Computed values

Q: What does r2SCAN give for the (210) surface of W7Mo24Pt in Fm-3m?
A: The surface energy is 3.36 J m⁻².